DFT results

With optB88-vdW//rev-vdW-DF2, we obtain for the (2 0 1) surface of PtSi (Pnma, #62) (outer planes as cut: Si/Si/Pt/PtSi at depths of 0.0/0.3/0.6/0.9 Å, axes: 5.7 × 3.6 × 6.0 Å) (remark: not checked against measurements) a surface energy σ (at mid-range chemical potentials) of 1.6 J/m².
With r2SCAN+rVV10, we obtain for a free-standing (001) film of 6 cation layers cut from monoclinic (P21/c) Hf0.5Zr0.5O2 (Hf and Zr in alternate planes, with 2 HCl taken up on each face per 27 Å² cell) (remark: not checked against measurements; sensitive to the arrangement of H; the k-mesh can miss a band edge) a depth of the valence band maximum below the higher of the two surface vacuum levels of 8.16 eV, an IE (lower-E_vac face) of 7.99 eV, an electron affinity (EA) at the higher-vacuum-level face of 4.67 eV, a χ (surface with lower E_vac) of 4.51 eV and a calculated band gap (counting any surface states) of 3.5 eV.
Calculations on oxygen vacancy in amorphous Ga–Zn–O (Ga:Zn = 1:5) (sample-averaged) with HSE06 (remark: a learned potential made the glass; not checked against measurements; the RPA puts such levels lower in energy) yield a (+2/0) charge transition level below the conduction band minimum, between the most stable site of each charge state of 0.06 eV.
Calculations on the initial uptake of Mo(C6H6)2 with no inhibitor on amorphous WO3 with 4.1 OH per nm² (a model of tungsten's native oxide) versus amorphous SiO2 with 4.1 OH per nm² (precursor at 10 Pa) with transition-state theory on r2SCAN+rVV10 (no better than guessing on published processes) (remark: this method missed its lab check on sticking probabilities; first steps on ideal surfaces, not a film's selectivity; one patch of a glass that a learned potential made; the limits are for a further step that takes 1 s or no time; the slab has a lower form; this approach missed its lab check on selectivity; uptake on SiO2 may be too low; uptake on oxidised W is rough) yield a log₁₀ of uptake rate on oxidized W over SiO₂ (lower limit, 150 °C) of 1.6, a log₁₀ of uptake rate on oxidized W over SiO₂ (lower limit, 250 °C) of 1.4, a log₁₀ of uptake rate on oxidized W over SiO₂ (lower limit, 350 °C) of 1.2, an upper bound on log10(rox-W/r_SiO₂) at 150 °C of 7.3, an upper bound on log10(rox-W/r_SiO₂) at 250 °C of 9.4 and an upper bound on log10(rox-W/r_SiO₂) at 350 °C of 7.6.
Calculations on a Hf atom (bonded to 7 O at 2.00 to 2.61 Å; 5.4 Å into the amorphous HfO2 from the interface) in a stack of amorphous HfO2 on amorphous InGaZnO4 with PBEsol ΔSCF on HSE06 geometries (remark: atoms' shifts narrowly missed their lab check; one small model of the interface; the frozen core made Hf's shifts 21% too large in test molecules) yield a Hf 4f binding energy shift relative to the average inside the amorphous HfO₂ of -0.02 eV, a ΔEB(Hf 4f, initial state) relative to the amorphous HfO₂ interior mean of -0.04 eV and a final-state contribution to the Hf 4f core-level shift relative to the mean line inside the amorphous HfO₂ of 0.02 eV.
Calculations on tetragonal (P42/nmc) ZrO2 with Ti on 6.25% of the cation sites (clamped to the polar phase's (001) plane at -1% biaxial strain, in its own lowest orientation, one quasi-random Zr30Ti2O64 cell) with r2SCAN (remark: the same calculation in r2SCAN+rVV10 missed its lab check) yield a tr(ε^S)/3 (static, relative) of 51.3, an out-of-plane static dielectric constant (constant strain, c axis in plane) of 73.7, a lowest principal static dielectric constant at constant strain of 18.4, a second-largest principal static permittivity at constant strain of 54.2 and a highest principal static k value at fixed strain of 81.4.
With r2SCAN+rVV10, we obtain for the etch step *IrF4 + *F → IrF5(g) (the Ir is an adatom, and takes F from the terrace) on Ir(111) whose terrace holds 1.0 F atoms per nm² (1.02 nm² supercell) (remark: other bonds change too) an atomic charge of the reacting F atom at the transition state from Bader analysis of -0.59 e.
Calculations on COOH dissociation into CO and OH on the Si-terminated (011) surface of MnP-type RhSi (lattice axes b < a < c) with optB88-vdW//rev-vdW-DF2 (remark: not checked against measurements) yield an energy of reaction with all species adsorbed separately of -0.98 eV.